Computed values

SrPbCdF$_6$ [P$\bar{3}$m1]
functional: r²SCAN+rVV10
bulk modulus: 86 GPa

Gd7ZrTa8O32 [C2]
functional: r2SCAN meta-GGA
bulk modulus: 161 GPa